DFT results

formula & symmetry & theory & lattice thermal conductivity κa at 300 K from r2SCAN BTE calculations [W/m-K] & b-axis κl at T = 300 K obtained by solving the BTE with the r²SCAN functional [W/m-K] & lattice thermal conductivity along [001] at 300 K obtained by solving the BTE with r2SCAN force constants [W/m-K] & phonon MFP at 50% of cumulative κL at 300 K from the Boltzmann transport equation with r2SCAN [nm] & mean κ_lat at 300 K with no phonon–isotope scattering (r2SCAN phonon BTE) [W/m-K] & proportion of heat-carrying phonon scattering due to four-phonon interactions in an r2SCAN BTE calculation at 300 K [%] \\
\hline
Cu2BaGeS4 & P3121 & r²SCAN & 1.86 & 1.86 & 1.73 & 58.5 & 1.82 & 7.7 \\